Compound & Symmetry & System & Functional & κ_L,c (300 K, BTE, HSE06) [W/mK] \\
\hline
LiHCO3 & P-1, no. 2 & temperature: 300 & HSE06+D3 & 2.81 \\